DFT results

According to r2SCAN with HSE06 band edges, interstitial Cr in Zn4SeS3 (space group P-43m) (an ordered alloy, in the growth that favours it most, with chemical potentials relative to the elements of -0.06 eV for Cr) (remark: a lower state may be missing; an unsure finite-size correction; not checked against measurements) has a defect formation energy at the valence band maximum (q = +3) of -0.70 eV.
According to r2SCAN+rVV10 with HSE06 band edges, As$_{Mg}$ in MgZnSe$_{2}$ (space group P$\bar{4}$m2, No. 115) (atomically ordered alloy, growth limit most favourable to defect formation, arsenic and magnesium chemical potentials of 0 and -2.72 eV, respectively, measured from the elements) (remark: an unsure finite-size correction; not checked against measurements) has a defect formation energy at the valence band maximum (q = +3) of -0.39 eV.